{"formula": "Rb2MnCl5", "sg": "P4/mmm, No. 123", "case": "transition: Néel", "xc": "r2SCAN linear response, Monte Carlo", "AFM transition temperature T_N from linear-response J_ij [K]": 79}
{"formula": "Ca2Pt2In", "sg": "C2/c, No. 15", "xc": "r2SCAN meta-GGA", "atomic volume [A^3/atom]": 22.6}